Calculated properties

1. InScN2 (R-3m, No. 166), +1.5% biaxial strain parallel to (0001): PBEsol strain energy 6.992 meV atom⁻¹, average of the two in-plane principal stresses (tension taken as positive) 6.228 GPa